CaCu2O3 in Pmmn by r2SCAN → elastic constant (C11) 226 GPa, elastic constant (C12) 93.0 GPa, elastic constant (C13) 29.2 GPa, elastic constant (C22) 95.4 GPa, elastic constant (C23) 54.6 GPa, elastic constant (C33) 73.2 GPa
Sc₃RuGa₃Sn₂ in P6̄2m by r2SCAN → elastic constant (C11) 127 GPa, elastic constant (C12) 58.0 GPa, elastic constant (C13) 58.3 GPa, elastic constant (C33) 166 GPa, elastic constant (C44) 62.6 GPa
Co₂Al in Cmmm by r2SCAN → elastic constant (C44) 151 GPa, elastic constant (C55) 153 GPa, elastic constant (C66) 70.7 GPa
BaPdP2O7 in Pnma by r2SCAN → elastic constant (C11) 98.8 GPa, elastic constant (C12) 40.0 GPa, elastic constant (C13) 12.3 GPa, elastic constant (C22) 53.8 GPa, elastic constant (C23) 11.5 GPa, elastic constant (C33) 47.8 GPa
C₁₂H₈F₁₂I₂N₂ in P1̄ by r2SCAN+rVV10 → elastic constant (C45) -2.5 GPa, elastic constant (C46) -2.1 GPa, elastic constant (C56) 3.1 GPa
LaPtAg₂ in Cmcm by r2SCAN → elastic constant (C44) 28.0 GPa, elastic constant (C55) 37.6 GPa, elastic constant (C66) 22.7 GPa
HfPd₂Zn in I4/mmm by r2SCAN → elastic constant (C11) 196 GPa, elastic constant (C12) 159 GPa, elastic constant (C13) 141 GPa, elastic constant (C33) 247 GPa, elastic constant (C44) 75.5 GPa, elastic constant (C66) 106 GPa
PrSc₃(BO₃)₄ (praseodymium scandium borate) in C2/c by r2SCAN → elastic constant (C11) 176 GPa, elastic constant (C12) 160 GPa, elastic constant (C13) 121 GPa, elastic constant (C22) 316 GPa, elastic constant (C23) 107 GPa, elastic constant (C33) 232 GPa
Ni6GeSb in P4/mmm by r2SCAN → elastic constant (C11) 297 GPa, elastic constant (C12) 150 GPa, elastic constant (C13) 153 GPa, elastic constant (C33) 292 GPa, elastic constant (C44) 98.0 GPa, elastic constant (C66) 96.3 GPa
BaIrSnGe in P4/nmm by r2SCAN → elastic constant (C11) 128 GPa, elastic constant (C12) 42.3 GPa, elastic constant (C13) 29.8 GPa, elastic constant (C33) 88.6 GPa, elastic constant (C44) 16.7 GPa, elastic constant (C66) 47.6 GPa
La5AlS4 in I4/m by r2SCAN+rVV10 → elastic constant (C11) 157 GPa, elastic constant (C12) 40.2 GPa, elastic constant (C13) 22.3 GPa, elastic constant (C33) 173 GPa, elastic constant (C44) 24.5 GPa, elastic constant (C66) 43.1 GPa
Sn2P2Se6 in Pc by r2SCAN+rVV10 → elastic constant (C44) 19.2 GPa, elastic constant (C55) 16.5 GPa, elastic constant (C66) 15.4 GPa, elastic constant (C15) -0.4 GPa, elastic constant (C25) 1.2 GPa, elastic constant (C35) 5.3 GPa
Ni₃Pt in Pmmn by r2SCAN → elastic constant (C44) 84.8 GPa, elastic constant (C55) 43.4 GPa, elastic constant (C66) 66.2 GPa
Cr₂P₄O₁₃ (chromium(III) tetraphosphate) in P2₁/c by r2SCAN+U → elastic constant (C11) 151 GPa, elastic constant (C12) 61.2 GPa, elastic constant (C13) 32.2 GPa, elastic constant (C22) 135 GPa, elastic constant (C23) 11.7 GPa, elastic constant (C33) 147 GPa
Mn4Pd5Pt in C2/m by r2SCAN → elastic constant (C46) 6.8 GPa
La₄PtCu₃ in Pmm2 by r2SCAN → elastic constant (C11) 76.2 GPa, elastic constant (C12) 44.1 GPa, elastic constant (C13) 52.4 GPa, elastic constant (C22) 83.0 GPa, elastic constant (C23) 50.2 GPa, elastic constant (C33) 67.3 GPa